Simulation summary

compound; symmetry; theory; conduction-band effective mass [m_0]
Te6O11Cl2; Cmcm, no. 63; r²SCAN+rVV10; 1.70
STAS (Sr3Al3TaSi2O14); -; r2SCAN; 3.30
potassium zirconium oxide K2Zr2O5; Pnna, no. 52; r2SCAN; 1.60
C13H10Cl2O3; P-1, no. 2; r²SCAN+rVV10; 6.80
C2H3O3PPb; R-3; r²SCAN+rVV10; 9.30
calcium palladium oxide CaPd3O4; Pm-3n, no. 223; HSE06+SOC; 0.50
AgHIBr; R3m, no. 160; r²SCAN+rVV10; 0.31
Mg3Al7Si4O22; Amm2, no. 38; r2SCAN; 12.00
sodium iron tin oxide Na3Fe2SnO6; C2, no. 5; r²SCAN+U; 23.00
RbSn(SO4)2; P-3, no. 147; r2SCAN; 1.90
samarium tungsten oxide Sm6WO12; R-3, no. 148; r2SCAN; 9.00
CsCu2Br2Cl; Cmcm, no. 63; r²SCAN+rVV10; 0.39